First-principles data

Within WC, a neutral gallium vacancy defect (site 4 of 5) in tetragonal Sr-Mg-Ga compound Sr$_{2}$MgGa$_{7}$ (P$\bar{4}$m2) (30-atom supercell, elemental reference states) (remark: doubtful: it includes the strain energy of another functional's geometry) is found to have a defect formation enthalpy ΔH$_{f}$ of 1.08 eV.
Within HSE, NbPtGe (P-6m2) is found to have a mean density of states in a window of roughly ±0.4 eV centred on E$_{F}$ of 0.502 states/eV per atom.
A (110) film of Ni2AgSi (about 8 Å thick (on the ordered crystal's own axes), with Cu for the outermost Ag) was studied in GGA-PBEsol, where its calculated electronic band gap equals 0.00 eV.
A neutral Zr vacancy (14-fold site) in Zr5AgSn3 (P63/mcm) (36-atom cell) was studied in GGA-PBEsol, where its mean density of states in a window of roughly ±0.4 eV centred on E$_{F}$ equals 0.765 states/eV per atom.
MgZn2-type ScTc$_{2}$ was studied in r2SCAN+SOC, where its mean density of states in a window of roughly ±0.4 eV centred on E$_{F}$ equals 0.844 states/eV per atom.
Within HSE, a (100) film of Ni2AuZn (about 8 Å thick (on the ordered crystal's own axes)) (remark: doubtful: the cells may be in different spin or electronic states, so their differences needn't come from the stated change) is found to have a mean density of states in a window of roughly ±0.2 eV centred on E$_{F}$ of 0.505 states/eV per atom.
Within EV93, a (110) slab of orthorhombic Pt-Ni compound Pt$_{3}$Ni (Pmmm) (thickness t = 4.4 Å) is found to have an electron work function of 4.81 eV.
A neutral Zn vacancy in Cd3ZnS2Te2 (P3m1) (32-atom cell, from the pure elements) was studied in r2SCAN+rVV10, where its defect formation enthalpy ΔH$_{f}$ equals 2.80 eV.
Within MS-PBEl, the (100) surface of Y3Pd2 (P4/mbm) (15.4 Å film) (remark: doubtful: it includes the strain energy of another functional's geometry) is found to have a surface energy of 1.19 J m⁻².
Within r²SCAN, a (100) slab of orthorhombic Ca$_{3}$Al$_{2}$Si$_{2}$ (calcium aluminum silicide) (Immm) (thickness t = 10.2 Å) is found to have a surface energy of 1.22 J m⁻².
An aluminum substitutional on germanium (site 2 of 3) in triclinic Ge$_{3}$Sb$_{2}$SeTe$_{5}$ (P1) (substituted fraction x = 1/9) was studied in PET-MAD-S 1.6 (machine-learned potential) (remark: doubtful: it includes the strain energy of another functional's geometry), where its ΔE$_{sub}$ equals -0.64 eV.
Within HISS, orthorhombic Ti$_{2}$VSi$_{3}$ (titanium vanadium silicide) (Amm2) is found to have a mean density of states in a window of roughly ±0.2 eV centred on E$_{F}$ of 0.296 states/eV per atom.
Within LDA, monoclinic Cd$_{3}$Al$_{2}$GaAs$_{3}$Se$_{3}$ (Cm) is found to have an orientationally averaged effective hole mass (harmonic average) of 0.127 m0.
A (001) slab of lacunar spinel V$_{4}$GeSe$_{8}$ (thickness t = 15.1 Å) was studied in BLYP (remark: doubtful: it includes the strain energy of another functional's geometry), where its surface energy equals -0.08 J m⁻².
Within PET-OMat-S (machine-learned potential), a bismuth substitutional on tantalum in β-tantalum heminitride (substituted fraction x = 1/18) is found to have a ΔE$_{sub}$ of 5.03 eV.
Within HSE12, the (100) surface of PtSnS (Pca21) (15.3 Å film) is found to have an E$_{vac}$ − E$_{CBM}$ of 4.43 eV.
A neutral Al vacancy (site 1 of 2) in PdAl3 (Pnma) (32-atom cell) was studied in r2SCAN+SOC, where its mean density of states in a window of roughly ±0.4 eV centred on E$_{F}$ equals 0.281 states/eV per atom.
monoclinic Cs$_{4}$LiAg$_{3}$Ti$_{2}$Te$_{8}$ (C2) was studied in GGA-PBEsol, where its electron band mass equals 0.91 m0.
Within HSE, a (11$\bar{2}$0) slab of trigonal BaGeOsO$_{6}$ (P312) (thickness t = 5.2 Å) is found to have an E$_{vac}$ − E$_{CBM}$ of 3.28 eV.
Within LDA, hexagonal NbC$_{2}$ (niobium dicarbide) (P6$_{3}$/mmc) (remark: doubtful: it includes the strain energy of another functional's geometry) is found to have a formation energy per atom of 0.70 eV/atom.
A germanium substitutional on carbon (site 1 of 2) in trigonal Ta$_{5}$Nb$_{5}$C$_{2}$N$_{3}$ (P3m1) (x_Ge = 16.7%) was studied in r2SCAN+SOC, where its mean density of states in a window of roughly ±0.4 eV centred on E$_{F}$ equals 0.390 states/eV per atom.
Within r²SCAN, tetragonal Ba$_{2}$TiNbO$_{6}$ (barium titanium niobium oxide) (P4/mmm) is found to have a length of lattice vector a of 4.052 Å, a c-axis length of 8.103 Å, a density ρ of 6.382 g cm⁻³, a mean distance to the closest neighbouring atom of 2.181 Å and an average distance from Ba to its 12 nearest neighbors of 2.866 Å.
A neutral Ni vacancy (site 1 of 4) in LaY3Ni8 (Cm) (36-atom cell, from the pure elements) was studied in GGA-PBEsol, where its defect formation enthalpy ΔH$_{f}$ equals 1.73 eV.
monoclinic TaV$_{5}$C$_{4}$ (tantalum vanadium carbide) (C2/m) was studied in r²SCAN, where its calculated electronic band gap equals 0.00 eV.
Within HSE, a tin substitutional on lead (site 4 of 4) in orthorhombic Pb$_{8}$S$_{7}$Se (Cmmm) (x_Sn = 6.25%) is found to have a length of lattice vector a of 8.467 Å, a unit-cell edge length b of 23.94 Å, a c-axis length of 4.233 Å, an average distance from the dopant site to its 6 nearest neighbors of 2.952 Å and a volume change per atom of -0.414 %.
Within HSEsol, neutral interstitial ruthenium in monoclinic La-Ru-Sn compound LaRuSn (C2/m) (36-atom supercell) is found to have a mean density of states in a window of roughly ±0.4 eV centred on E$_{F}$ of 0.415 states/eV per atom.
monoclinic Ba$_{2}$As$_{5}$P (Cm) was studied in mBEEF, where its orientationally averaged effective hole mass (harmonic average) equals 0.754 m0 and its enthalpy of mixing ΔH$_{mix}$ from the C2/m end members BaP$_{3}$ and BaAs$_{3}$ equals 9.639 meV/atom.
hexagonal Nb$_{4}$B$_{2}$SnAs (P$\bar{6}$m2) was studied in r2SCAN+SOC, where its calculated electronic band gap equals 0.00 eV.
A (11$\bar{2}$0) slab of hexagonal LaZnSi (lanthanum zinc silicide) (P$\bar{6}$m2) (thickness t = 10.4 Å) was studied in AM05 (remark: doubtful: it includes the strain energy of another functional's geometry), where its surface energy equals 1.48 J m⁻².
A neutral oxygen vacancy defect (site 3 of 4) in monoclinic BaLaNiBiO$_{6}$ (Cm) (30-atom supercell) was studied in HSE, where its calculated maximum bandgap in the neighbourhood of the Fermi energy equals 1.122 eV, its calculated HOMO-LUMO gap equals 1.122 eV and its maximum site-projected spin moment equals 1.707 Bohr magnetons.
monoclinic HgZn$_{2}$Te$_{3}$ (mercury zinc telluride) (C2) was studied in r²SCAN, where its length of lattice vector a equals 7.825 Å, its unit-cell edge length b equals 4.276 Å and its c-axis length equals 10.10 Å.
monoclinic MnCd$_{7}$As$_{16}$ (manganese cadmium arsenide) (C2) (near pair) was studied in r²SCAN, where its net spin magnetization integrated over the cell equals 10 Bohr magnetons, its maximum site-projected spin moment equals 4.475 Bohr magnetons and its pair interaction energy E$_{int}$ (negative values indicate attraction) equals -0.007 eV.